Simulation summary

[PET-OMAD-S (machine-learned potential)] In6P5As [#156], germanium atom occupying a phosphorus lattice site (site 5 of 5), 1 out of 15: substitution energy E_sub = 1.24 eV
[r²SCAN+SOC] HfMoCN [#156], zirconium atom occupying a hafnium lattice site, 1 out of 9 (remark: doubtful: it includes the strain energy of another functional's geometry): substitution energy E_sub = 0.05 eV
[DFT (PBEsol)] AlBN2 [#115], silicon atom occupying an aluminum lattice site, 1 out of 8: substitution energy E_sub = 1.67 eV
[DFT (PBE)] Si3Ge5 [#215], nitrogen atom occupying a germanium lattice site (next to 4 Ge), 1 out of 20: substitution energy E_sub = 2.02 eV
[optB88-vdW] W3MoS8 [#187], vanadium atom occupying a molybdenum lattice site, 1 out of 4 (remark: doubtful: it includes the strain energy of another functional's geometry): substitution energy E_sub = 0.01 eV
[DFT (r2SCAN)] Co2Al5 [P63/mmc], Zn substituting for Al (next to 10 Al and 3 Co), 1 in 20: substitution energy E_sub = 0.60 eV
[LAK] K2Mg2SbAs [#15], tellurium atom occupying an arsenic lattice site, 1 out of 4 (remark: doubtful: it includes the strain energy of another functional's geometry): substitution energy E_sub = 0.77 eV
[PET-MAD-S 1.6 (machine-learned potential)] ScNbIr6B [#216], tantalum atom occupying a niobium lattice site, 1 out of 4: substitution energy E_sub = -0.35 eV
[MACE-MPA-0 (machine-learned potential)] Na4Au2CSe [Amm2], P substituting for Se, 1 in 4 (remark: doubtful: it relaxed to a cell whose proportions differ from the given one's by over 8%): substitution energy E_sub = 0.89 eV
[r²SCAN+D3(BJ)] ZrTiS3Se [#156], chlorine atom occupying a sulfur lattice site (site 2 of 3), 1 out of 12: substitution energy E_sub = -0.36 eV
[DFT-LDA] Zr4CdSnC2 [#187], bismuth atom occupying a tin lattice site, 1 out of 4: substitution energy E_sub = 0.46 eV
[PET-OMat-S+D3(BJ) (machine-learned potential)] InAlN2 [Pmc21], Ge substituting for In, under +0.8% of biaxial strain in the (001) plane (on the ordered crystal's own axes), 1 in 8: substitution energy E_sub = 0.20 eV
[DFT (PBEsol)] Ga3NP2 [#156], oxygen atom occupying a nitrogen lattice site, 1 out of 4: substitution energy E_sub = -2.22 eV
[PET-OMat-S (machine-learned potential)] Ti4Si3Ge [Fmmm], Sb substituting for Ge, 1 in 4: substitution energy E_sub = 0.86 eV
[DFT-LDA] Cu2S [#63], arsenic atom occupying a sulfur lattice site, 1 out of 8 (remark: doubtful: it includes the strain energy of another functional's geometry): substitution energy E_sub = 1.27 eV
[PET-OMAD-S (machine-learned potential)] TaSiC2 [#156], arsenic atom occupying a carbon lattice site (site 4 of 6), 1 out of 18: substitution energy E_sub = 0.15 eV
[PET-OMat-S (machine-learned potential)] GeSi5N8 [#82], aluminum atom occupying a silicon lattice site (site 1 of 2), 1 out of 10: substitution energy E_sub = 0.66 eV
[rSCAN] SiGe [#8], indium atom occupying a silicon lattice site (site 4 of 5), 1 out of 15 (remark: doubtful: it includes the strain energy of another functional's geometry): substitution energy E_sub = 0.87 eV
[DFT (r2SCAN)] Al6PAs5 [Pm], Zn substituting for Al (site 5 of 6), 1 in 12: substitution energy E_sub = 1.51 eV
[PET-MAD-S 1.6 (machine-learned potential)] SnGeSSe [#6], gallium atom occupying a germanium lattice site (next to 3 S), 1 out of 8 (remark: doubtful: it includes the strain energy of another functional's geometry): substitution energy E_sub = -0.03 eV
[SevenNet-l3i5 (machine-learned potential)] Na2CdPb [#216], gallium atom occupying a cadmium lattice site, 1 out of 8: substitution energy E_sub = 0.19 eV
[DFT (PBEsol)] Pt2Si [#157], gold atom occupying a platinum lattice site (11-fold site), 1 out of 18: substitution energy E_sub = 0.55 eV
[DFT (r2SCAN)] CsCl-type RuAl, germanium atom occupying an aluminum lattice site, 1 out of 16: substitution energy E_sub = 0.54 eV
[TPSS] H4CoO2Cl2 [#12], nickel atom occupying a cobalt lattice site, 1 out of 4 (remark: doubtful: it includes the strain energy of another functional's geometry): substitution energy E_sub = 0.09 eV
[DFT (PBEsol)] C, B substituting for C in a sheet, 1 in 32 (remark: doubtful: the k-mesh, or the interpolation on it, may be too coarse): substitution energy E_sub = 1.45 eV
[DFT (PBE)] NbWS2Se2 [#156], antimony atom occupying a selenium lattice site (next to 3 Nb), 1 out of 8 (remark: doubtful: it includes the strain energy of another functional's geometry): substitution energy E_sub = 1.53 eV
[PET-OMat-S (machine-learned potential)] Zr4WC5 [R-3m], Hf substituting for Zr (site 1 of 2), 1 in 16: substitution energy E_sub = -0.17 eV
[DFT-LDA] SnSiC2 [P3m1], Bi substituting for Sn (site 1 of 3), 1 in 9 (remark: doubtful: it includes the strain energy of another functional's geometry): substitution energy E_sub = 2.83 eV
[vdW-DF-cx] stannite Cu2ZnSnSe4, germanium atom occupying a tin lattice site, 1 out of 4 (remark: doubtful: it includes the strain energy of another functional's geometry): substitution energy E_sub = 0.26 eV
[PET-OMat-S (machine-learned potential)] GaVC2 [#160], tungsten atom occupying a vanadium lattice site, 1 out of 7: substitution energy E_sub = 0.14 eV
[PET-OMat-S (machine-learned potential)] TiO2 [#62], niobium atom occupying a titanium lattice site, 1 out of 8: substitution energy E_sub = 1.84 eV
[vdW-DF-cx] SnPt2Se6 [#12], chlorine atom occupying a selenium lattice site (next to 3 Pt), 1 out of 18 (remark: doubtful: it includes the strain energy of another functional's geometry): substitution energy E_sub = 0.14 eV